First-principles data

At the r2SCAN molecular dynamics level, the Si PKA in ordered Si₀.₅Ge₀.₅ (space group F4̄3m) (PKA coordinated by 4 Ge, 144-atom supercell, 0 K, recoil direction [-1 0.15 0.55], 46° from the direction to a bonded neighbor, impact parameter 1.1 Å with the Ge atom 4.5 Å ahead) shows a farthest excursion of the struck atom (after a recoil of 20.6 eV) of 3.50 Å, a farthest excursion of the struck atom (after a recoil of 24.8 eV) of 3.44 Å, a farthest excursion of the struck atom (after a recoil of 27.1 eV) of 3.40 Å, a farthest excursion of the struck atom (after a recoil of 29.7 eV) of 3.35 Å, a farthest excursion of the struck atom (after a recoil of 35.7 eV) of 3.41 Å and a farthest excursion of the struck atom (after a recoil of 42.8 eV) of 3.48 Å.
At the r2SCAN molecular dynamics level, a recoiling W atom in WSe2 (2H polytype, bonded to 6 Se, 150-atom cell at 0 K, at r2SCAN+rVV10's lattice, kicked about 3° off [-1010], 38° from pointing at a bonded neighbour, on a line that passes 1.6 Å from the W atom 2.9 Å ahead) shows a farthest excursion of the struck atom (after a recoil of 6.91 eV) of 0.84 Å, a farthest excursion of the struck atom (after a recoil of 11.9 eV) of 1.19 Å, a farthest excursion of the struck atom (after a recoil of 17.2 eV) of 1.43 Å, a farthest excursion of the struck atom (after a recoil of 20.6 eV) of 1.55 Å, a farthest excursion of the struck atom (after a recoil of 24.8 eV) of 1.71 Å and a farthest excursion of the struck atom (after a recoil of 29.7 eV) of 2.71 Å.
According to r2SCAN molecular dynamics, the P PKA in GaP (space group F4̄3m) (struck atom coordinated to 4 Ga, 144 atoms per cell, 0 K, momentum transfer along [-0.08 -1 -0.75], 33° off the direction to a bonded atom, P lying 3.8 Å downrange at a lateral offset of 0.6 Å) has a farthest excursion of the struck atom (after a recoil of 20.6 eV) of 6.00 Å.
At the r2SCAN molecular dynamics level, the O PKA in HfO₂ (monoclinic (baddeleyite), β = 99° with a < b < c, 4-coordinated by Hf, N = 192, T = 0 K, recoil direction d = [-0.2 -0.29 -1], 33° from the direction to a bonded neighbour, 0.9 Å miss distance from the O atom 2.5 Å ahead) shows a farthest excursion of the struck atom (after a recoil of 11.9 eV) of 1.19 Å, a farthest excursion of the struck atom (after a recoil of 17.2 eV) of 1.62 Å, a farthest excursion of the struck atom (after a recoil of 20.6 eV) of 1.98 Å, a farthest excursion of the struck atom (after a recoil of 24.8 eV) of 3.03 Å, a farthest excursion of the struck atom (after a recoil of 29.7 eV) of 4.48 Å and a farthest excursion of the struck atom (after a recoil of 35.7 eV) of 4.76 Å.